{"compound": "Ag1 F6 Li1 Pd2", "space_group": "#146", "method": "r2SCAN shifted to the HSE06 gap", "threshold energy for direct absorption of 1 per micrometer [eV]": 3.74, "computed E_onset − Eg [eV]": 0.08, "threshold energy for direct absorption of 10 per micrometer [eV]": 3.80, "optical absorption coefficient for vertical transitions at a wavelength of 589 nm [per μm]": 0.00, "ideal solar cell efficiency for a 0.5 μm thick absorber with direct absorption only [%]": 0.4}
{"compound": "NaAlP2O7 (sodium aluminium diphosphate)", "space_group": "#14", "method": "r2SCAN shifted to the HSE06 gap", "threshold energy for direct absorption of 1 per micrometer [eV]": 8.42, "computed E_onset − Eg [eV]": 0.96, "threshold energy for direct absorption of 10 per micrometer [eV]": 9.41, "optical absorption coefficient for vertical transitions at a wavelength of 589 nm [per μm]": 0.00, "ideal solar cell efficiency for a 0.5 μm thick absorber with direct absorption only [%]": 0.0}
{"compound": "Ca1 I3 Rb1", "space_group": "#63", "method": "r2SCAN+rVV10 shifted to the HSE06 gap", "threshold energy for direct absorption of 1 per micrometer [eV]": 5.01, "computed E_onset − Eg [eV]": 0.37, "threshold energy for direct absorption of 10 per micrometer [eV]": 5.68, "optical absorption coefficient for vertical transitions at a wavelength of 589 nm [per μm]": 0.00, "ideal solar cell efficiency for a 0.5 μm thick absorber with direct absorption only [%]": 0.0}
{"compound": "ZnS2O7", "space_group": "P-1", "method": "r2SCAN shifted to the HSE06 gap", "threshold energy for direct absorption of 1 per micrometer [eV]": 8.00, "computed E_onset − Eg [eV]": 0.99, "threshold energy for direct absorption of 10 per micrometer [eV]": 8.35, "optical absorption coefficient for vertical transitions at a wavelength of 589 nm [per μm]": 0.00, "ideal solar cell efficiency for a 0.5 μm thick absorber with direct absorption only [%]": 0.0}
{"compound": "Al1 O4 Rb1 Ti1", "space_group": "#33", "method": "r2SCAN shifted to the HSE06 gap", "threshold energy for direct absorption of 1 per micrometer [eV]": 6.23, "computed E_onset − Eg [eV]": 0.09, "threshold energy for direct absorption of 10 per micrometer [eV]": 6.31, "optical absorption coefficient for vertical transitions at a wavelength of 589 nm [per μm]": 0.00, "ideal solar cell efficiency for a 0.5 μm thick absorber with direct absorption only [%]": 0.0}
{"compound": "K1 La1 Se2", "space_group": "#194", "method": "r2SCAN+rVV10 shifted to the HSE06 gap", "threshold energy for direct absorption of 1 per micrometer [eV]": 3.33, "computed E_onset − Eg [eV]": 0.38, "threshold energy for direct absorption of 10 per micrometer [eV]": 3.47, "optical absorption coefficient for vertical transitions at a wavelength of 589 nm [per μm]": 0.00, "ideal solar cell efficiency for a 0.5 μm thick absorber with direct absorption only [%]": 1.8}
{"compound": "KSmSe2", "space_group": "R-3m", "method": "r2SCAN+rVV10 shifted to the HSE06 gap", "remark": "4f levels left out", "threshold energy for direct absorption of 1 per micrometer [eV]": 3.37, "computed E_onset − Eg [eV]": 0.73, "threshold energy for direct absorption of 10 per micrometer [eV]": 3.48, "optical absorption coefficient for vertical transitions at a wavelength of 589 nm [per μm]": 0.00, "ideal solar cell efficiency for a 0.5 μm thick absorber with direct absorption only [%]": 1.4}
{"compound": "K2 P2 S6 Tl2", "space_group": "#12", "method": "r2SCAN+rVV10 shifted to the HSE06 gap", "threshold energy for direct absorption of 1 per micrometer [eV]": 3.43, "computed E_onset − Eg [eV]": 0.23, "threshold energy for direct absorption of 10 per micrometer [eV]": 3.86, "optical absorption coefficient for vertical transitions at a wavelength of 589 nm [per μm]": 0.00, "ideal solar cell efficiency for a 0.5 μm thick absorber with direct absorption only [%]": 1.6}
{"compound": "Rb2Mn(SeO4)2·6H2O", "space_group": "#14", "method": "r2SCAN+U shifted to the HSE06 gap", "threshold energy for direct absorption of 1 per micrometer [eV]": 6.70, "computed E_onset − Eg [eV]": 2.49, "threshold energy for direct absorption of 10 per micrometer [eV]": 7.25, "optical absorption coefficient for vertical transitions at a wavelength of 589 nm [per μm]": 0.00, "ideal solar cell efficiency for a 0.5 μm thick absorber with direct absorption only [%]": 0.0}
{"compound": "Rb2Pb(SeO4)2", "space_group": "R-3m", "method": "r2SCAN shifted to the HSE06 gap + SOC", "threshold energy for direct absorption of 1 per micrometer [eV]": 5.26, "computed E_onset − Eg [eV]": 0.36, "threshold energy for direct absorption of 10 per micrometer [eV]": 5.27, "optical absorption coefficient for vertical transitions at a wavelength of 589 nm [per μm]": 0.00, "ideal solar cell efficiency for a 0.5 μm thick absorber with direct absorption only [%]": 0.0}
{"compound": "Br5 K4 Tl1", "space_group": "#71", "method": "r2SCAN+rVV10 shifted to the HSE06 gap", "threshold energy for direct absorption of 1 per micrometer [eV]": 4.47, "computed E_onset − Eg [eV]": 0.04, "threshold energy for direct absorption of 10 per micrometer [eV]": 4.50, "optical absorption coefficient for vertical transitions at a wavelength of 589 nm [per μm]": 0.00, "ideal solar cell efficiency for a 0.5 μm thick absorber with direct absorption only [%]": 0.0}
{"compound": "Br8 Pb2 Pu1 Tl1", "space_group": "#10", "method": "r2SCAN+rVV10 shifted to the HSE06 gap", "threshold energy for direct absorption of 1 per micrometer [eV]": 3.32, "computed E_onset − Eg [eV]": 0.52, "threshold energy for direct absorption of 10 per micrometer [eV]": 5.24, "optical absorption coefficient for vertical transitions at a wavelength of 589 nm [per μm]": 0.00, "ideal solar cell efficiency for a 0.5 μm thick absorber with direct absorption only [%]": 1.0}
{"compound": "FeCr(PO4)2", "space_group": "R3", "method": "r2SCAN+U shifted to the HSE06 gap", "threshold energy for direct absorption of 1 per micrometer [eV]": 3.64, "computed E_onset − Eg [eV]": 0.07, "threshold energy for direct absorption of 10 per micrometer [eV]": 4.53, "optical absorption coefficient for vertical transitions at a wavelength of 589 nm [per μm]": 0.00, "ideal solar cell efficiency for a 0.5 μm thick absorber with direct absorption only [%]": 0.6}
{"compound": "DyAl3(BO3)4", "space_group": "R32", "method": "r2SCAN shifted to the HSE06 gap", "remark": "4f levels left out", "threshold energy for direct absorption of 1 per micrometer [eV]": 7.55, "computed E_onset − Eg [eV]": 0.07, "threshold energy for direct absorption of 10 per micrometer [eV]": 8.21, "optical absorption coefficient for vertical transitions at a wavelength of 589 nm [per μm]": 0.00, "ideal solar cell efficiency for a 0.5 μm thick absorber with direct absorption only [%]": 0.0}
{"compound": "Bi1 C2 Na1 O6", "space_group": "#15", "method": "r2SCAN shifted to the HSE06 gap + SOC", "threshold energy for direct absorption of 1 per micrometer [eV]": 4.66, "computed E_onset − Eg [eV]": 0.01, "threshold energy for direct absorption of 10 per micrometer [eV]": 4.69, "optical absorption coefficient for vertical transitions at a wavelength of 589 nm [per μm]": 0.00, "ideal solar cell efficiency for a 0.5 μm thick absorber with direct absorption only [%]": 0.0}
{"compound": "C12H16N6O2", "space_group": "#15", "method": "r2SCAN+rVV10 shifted to the HSE06 gap", "threshold energy for direct absorption of 1 per micrometer [eV]": 3.96, "computed E_onset − Eg [eV]": 0.03, "threshold energy for direct absorption of 10 per micrometer [eV]": 4.04, "optical absorption coefficient for vertical transitions at a wavelength of 589 nm [per μm]": 0.00, "ideal solar cell efficiency for a 0.5 μm thick absorber with direct absorption only [%]": 0.0}